Simulation summary

With r²SCAN+rVV10, we obtain for one CH4 molecule in densified amorphous SiO2 (at one cell's lowest site, centred 2.45 Å from the nearest atom of the undisturbed glass, closest contact H to O 2.18 Å, at rest) (remark: the glass is a bond-switching model) a harmonic vibrational frequency of the guest's 7th highest mode with the glass atoms frozen of 1350 cm⁻¹, a harmonic vibrational frequency of the guest's 8th highest mode with the glass atoms frozen of 1330 cm⁻¹, a harmonic vibrational frequency of the guest's 9th highest mode with the glass atoms frozen of 1320 cm⁻¹, a harmonic vibrational frequency of the guest's 10th highest mode with the glass atoms frozen of 480 cm⁻¹, a harmonic vibrational frequency of the guest's 11th highest mode with the glass atoms frozen of 320 cm⁻¹ and a harmonic vibrational frequency of the guest's 12th highest mode with the glass atoms frozen of 310 cm⁻¹.